r2SCAN+rVV10 predicts that P(OMe)3 adsorbed on α-cristobalite SiO2(101) with 4.9 single silanols per nm² (0.61 intact molecules per nm²) (remark: this method missed its lab check) has an adsorption energy E_ads (negative = exothermic) of -0.82 eV.
RPBE-D3//r2SCAN+rVV10 predicts that HfCp2Me2 adsorbed on hydroxylated α-Al2O3(0001), with 15.3 bridging OH per nm² (0.73 intact molecules per nm²) (remark: not checked against measurements) has an adsorption energy E_ads (negative = exothermic) of -0.95 eV.
r2SCAN+rVV10 predicts that iPrOH adsorbed on hydroxylated monoclinic HfO2(-111), with 2.3 terminal OH and 2.3 bridging OH per nm² (coverage 0.76 per nm², intact) (remark: not checked against measurements) has an adsorption energy E_ads (negative = exothermic) of -1.53 eV.
RPBE-D3//r2SCAN+rVV10 predicts that C2H6 adsorbed on bare Si(100), with buckled dimers (p(2×2)) (coverage 0.85 per nm², intact) (remark: the same calculation in r2SCAN+rVV10 missed its lab check) has an adsorption energy E_ads (negative = exothermic) of -0.24 eV.